Simulation summary

When the Sb_B defect in hexagonal TaB2 [P6/mmm, no. 191] is calculated with RPBE on r2SCAN geometries (remark: not checked against measurements), the Sb impurity formation energy, referenced to bulk Sb and bulk B is 10.20 eV. When the bound Cl–vacancy pair, with the vacancy on the Si site, in cubic Mo3Si [Pm-3n, no. 223] (Cl coordinated by 12 Mo, vacancy formation energy included, Cl from HCl releasing H2, removed Si referenced to elemental Si) is calculated with r2SCAN meta-GGA (remark: not checked against measurements), the heat of solution without zero-point correction is 6.11 eV and the zero-point-corrected energy of solution ΔE_sol is 6.09 eV.